DFT results

B₇P₂Bi₃Sb₂ (R3m, No. 160) by GAM → calculated minimum direct band gap 0.192 eV